Computed values

BaZn2InSn in P4/nmm, (100) surface, 7.0 Å film | PBEsol | average DOS within approximately ±0.2 eV of the Fermi level 0.508 states/eV per atom
RuV3 (001) in #63, 8.4 Å film | PBEsol | average DOS within approximately ±0.2 eV of the Fermi level 1.054 states/eV per atom
Ga2MnMg6 (10-10) in #189, 13.9 Å film | r²SCAN (remark: not the ground state) | average DOS within approximately ±0.2 eV of the Fermi level 0.475 states/eV per atom | maximum site-projected spin moment 4.186 Bohr magnetons
V2NAs in #194 | r2SCAN+rVV10 | average DOS within approximately ±0.2 eV of the Fermi level 0.769 states/eV per atom
Cu2AgLa8 (110) in #12, 14.9 Å film | N12 | average DOS within approximately ±0.2 eV of the Fermi level 1.510 states/eV per atom
Au2Zr, film with its surfaces parallel to the (100) planes, about 7 Å thick, with Cu for the outermost Au | r²SCAN | average DOS within approximately ±0.2 eV of the Fermi level 0.488 states/eV per atom | spin polarization near E_F 39.00 % | maximum site-projected spin moment 0.594 Bohr magnetons
BiIn4 (010) in #12, 7.0 Å film | HSE06 | average DOS within approximately ±0.2 eV of the Fermi level 0.383 states/eV per atom
CuSr2 (100) in #140, 11.4 Å film | r²SCAN | average DOS within approximately ±0.2 eV of the Fermi level 0.787 states/eV per atom
Au3Sn2 in Fdd2, (100) surface, 8.6 Å film | OFR2 | average DOS within approximately ±0.2 eV of the Fermi level 0.352 states/eV per atom
Rh2IrTi3 in #123 | r²SCAN | average DOS within approximately ±0.2 eV of the Fermi level 1.023 states/eV per atom
LaScNi2Sn2 in P-3m1, (10-10) surface, 11.5 Å film | HSE03 | average DOS within approximately ±0.2 eV of the Fermi level 0.622 states/eV per atom
CaBaSb (101) in #129, 12.9 Å film | LDA | average DOS within approximately ±0.2 eV of the Fermi level 1.013 states/eV per atom